Computed values

formula & system & method & remark & log₁₀ of the desorption rate coefficient in s⁻¹ at 200 °C & log₁₀ of the desorption rate coefficient in s⁻¹ at 300 °C & log₁₀ of the desorption rate coefficient in s⁻¹ at 400 °C \\
\hline
Al(C2H5)2Cl adsorbed on Al-terminated NiAl(100) & - & detailed balance with unit sticking on r²SCAN+rVV10//rev-vdW-DF2 & the same calculation in rev-vdW-DF2 missed its lab check on binding energies; some starts fell apart, so it may be short-lived & -5.9 & -1.8 & 1.0 \\
Ru(Me-amd)2(CO)2 adsorbed on Al/Ru-terminated RuAl(110) & Me-amd: N,N'-dimethylacetamidinate & detailed balance with unit sticking on optB88-vdW//rev-vdW-DF2 & the same calculation in rev-vdW-DF2 missed its lab check on binding energies; some starts fell apart, so it may be short-lived & -18.5 & -10.8 & -5.4 \\
CH$_2$CCHC(CH$_2$)OH(ads) on the mixed Ni–Si termination of NiSi(010) (unit cell edges b < a < c) & - & detailed balance with unit sticking on optB88-vdW//rev-vdW-DF2 & the same calculation in rev-vdW-DF2 missed its lab check on binding energies & -15.6 & -9.4 & -5.1 \\
AlHCl2 adsorbed on Al/Cu-terminated η2-CuAl(001) (axes b < c < a) & - & detailed balance with unit sticking on RPBE//rev-vdW-DF2 & the same calculation in rev-vdW-DF2 missed its lab check on binding energies & 3.8 & 6.1 & 7.6 \\
Al(CH3)2Cp adsorbed on Al/Cu-terminated θ-CuAl2(101) & - & detailed balance with unit sticking on rev-vdW-DF2 & this method missed its lab check on binding energies & 5.2 & 7.4 & 8.9 \\
PH3 adsorbed on Al-terminated Ni2Al3(10-11) & - & detailed balance with unit sticking on rev-vdW-DF2 & this method missed its lab check on binding energies & 8.1 & 9.3 & 10.1 \\
Rh(CH$_2$CHCH$_2$)$_3$ on Rh(111) & - & detailed balance with unit sticking on optB88-vdW//rev-vdW-DF2 & the same calculation in rev-vdW-DF2 missed its lab check on binding energies & -2.1 & 1.3 & 3.7 \\